Calculated properties

rev-vdW-DF2 gives rhombohedral FeCl₂F₆ (R3̄) a volume of 14.9 Å³/atom. HSE06 gives BaMgS2 (Pmmn) a volume of 25.3 Å³/atom.